{"compound": "pre-reactive complex for gas-phase ligand exchange between RhCl(CO)₂ and BBr₃ to form RhBr(CO)₂ and BBr₂Cl", "system": "singlet spin state", "method": "ωB97X-D3(BJ)", "distance between the Rh and Cl atoms whose bond is broken in the reaction [Å]": 2.29, "Rh-Cl Mayer bond order (bond broken by the reaction)": 0.96, "distance between the B and Br atoms whose bond is broken in the reaction [Å]": 2.04, "B-Br Mayer bond order (bond broken by the reaction)": 0.87, "Rh-Br internuclear distance for the bond formed in going from reactants to products [Å]": 2.50, "Rh-Br Mayer bond order (bond formed by the reaction)": 0.60}